Calculations on a neutral Bi vacancy in SnBi2Sb2Te7 (P-3m1) (36-atom cell) with PBE+D3(BJ) yield an average outward breathing displacement of the defect's nearest neighbours of -0.076 Å and a largest atomic shift in the host crystal of 0.182 Å.
Calculations on a neutral cadmium vacancy in cubic cadmium selenide (No. 216) (simulation box of 32 atoms) with PBEsol yield an average outward breathing displacement of the defect's nearest neighbours of -0.234 Å and a largest atomic shift in the host crystal of 0.234 Å.
With PBEsol, we obtain for a neutral copper vacancy in rhombohedral ordered CuIn0.5Al0.5O2 (No. 166) (simulation box of 32 atoms) an average outward breathing displacement of the defect's nearest neighbours of 0.051 Å and a largest atomic shift in the host crystal of 0.072 Å.
With PBE, we obtain for a neutral cadmium vacancy in defect chalcopyrite cadmium thiogallate (No. 82) (simulation box of 35 atoms) an average outward breathing displacement of the defect's nearest neighbours of -0.172 Å and a largest atomic shift in the host crystal of 0.191 Å.
Calculations on a neutral zinc-on-tungsten antisite defect in cubic barium zinc tungstate (Ba2ZnWO6) (No. 225) (simulation box of 40 atoms) with r²SCAN yield an average outward breathing displacement of the defect's nearest neighbours of 0.138 Å and a largest atomic shift in the host crystal of 0.138 Å.
Calculations on a neutral silicon vacancy (next to 3 Si and 1 Sn) in trigonal GeSiSn (No. 156) (simulation box of 24 atoms) with r²SCAN yield an average outward breathing displacement of the defect's nearest neighbours of -0.476 Å and a largest atomic shift in the host crystal of 2.019 Å.
With PBE, we obtain for a neutral zinc-on-magnesium antisite defect (site 3 of 3) in triclinic Mg5O7Zn2 (No. 2) (simulation box of 28 atoms) an average outward breathing displacement of the defect's nearest neighbours of 0.030 Å and a largest atomic shift in the host crystal of 0.032 Å.
With r²SCAN+D3(BJ), we obtain for a neutral selenium vacancy (next to 1 Hf and 2 Sn) in monoclinic HfSe2SnTe2 (No. 6) (simulation box of 24 atoms) an average outward breathing displacement of the defect's nearest neighbours of 0.002 Å and a largest atomic shift in the host crystal of 0.820 Å.